First-principles data

| Compound | System | Functional | Remark | ¹⁷O quadrupolar coupling constant C_Q [MHz] |
|---|---|---|---|---|
| InGaZnO4 (amorphous) | O atom (bonded to 2 In, 1 Ga and 1 Zn; 2.90 Å from the defect) at an O vacancy (charge +2; the missing O was bonded to 2 Ga and 1 Zn; nearest metals Zn at 1.9 Å, Ga at 2.1 Å, Ga at 2.7 Å, In at 3.6 Å and Ga at 3.8 Å) | HSE06 on r2SCAN geometries | such values missed their lab check; a learned potential made the glass; includes a lasting rearrangement of the glass | 3.41 |